Calculated properties

1. SnHfS4, 2D slab, uniaxial strain εxx = +4.5%, x ∥ shortest lattice vector: LDA ionization energy 6.7 eV
2. ordered ScAl0.5Ga0.5O3 [R3]: PBEsol computed band gap 4.4 eV
3. CO2 [Ima2], under biaxial strain of -2% in the (010) plane: PBEsol lattice constant a 8.428 Å, lattice constant b 6.565 Å, lattice constant c 3.956 Å, density 2.671 g/cm³, mean distance to the nearest neighbour 1.378 Å, shortest distance from C to its first shell of neighbours 1.371 Å; vs experiment: unstrained CO2 (cubic, Pa-3): density = 1.56 g/cm³ (194 K)
4. TaSe2, 2D slab: PBEsol lattice constant a 3.435 Å, mean distance to the nearest neighbour 2.585 Å, height between the outermost atoms 3.315 Å
5. InAl3O6 [Cm], -2.25% biaxial strain in the (100) plane: PBEsol lattice constant a 12.51 Å, lattice constant b 2.979 Å, lattice constant c 5.695 Å, density 4.664 g/cm³, mean distance to the nearest neighbour 1.808 Å, shortest distance from Al to its first shell of neighbours 1.739 Å
6. demicheleite-(Br) (BiSBr): r2SCAN+rVV10 mean electron effective mass 0.41 m_e
7. AlSb [F-43m], +2% biaxial strain in the (001) plane: PBE hole mass (harmonic mean over directions) 0.144 m_e, energy relative to the unstrained cell 5.694 meV/atom, mean in-plane stress, positive in tension 1.475 GPa; vs experiment: unstrained AlSb (F-43m): hole mass = 0.4 m_e
8. MoTaS2Se2 [P-6m2], under biaxial strain of -2.4% in the (0001) plane: PBE+D3(BJ) lattice constant a 3.211 Å, lattice constant c 12.41 Å, density 7.480 g/cm³, mean distance to the nearest neighbour 2.481 Å, shortest distance from Mo to its first shell of neighbours 2.514 Å, longest distance from Mo to its first shell of neighbours 2.514 Å
9. TiMoGe2 [P-6m2], +1.6% biaxial strain in the (0001) plane: PBEsol+SOC density of states within about 0.2 eV of the Fermi level 0.669 states/eV per atom, mean Fermi velocity 3.442 10⁵ m/s
10. Ru4YLaP4 [C2/m]: MS2 (remark: doubtful: it includes the strain energy of another functional's geometry) formation energy -1.0 eV/atom
11. SnSi2 [I4/mmm]: r²SCAN density of states within about 0.2 eV of the Fermi level 0.453 states/eV per atom
12. ordered InSb0.2As0.8 [Cm]: SevenNet-l3i5 (machine-learned potential) lowest optical phonon at the zone centre (negative if imaginary) 37.13 cm⁻¹